Calculated properties

PBEsol+U run on BiNiReO6 [Cc] finished: highest longitudinal piezoelectric stress constant = 0.29 C m⁻², piezoelectric d coefficient for hydrostatic loading = 8.2 pC/N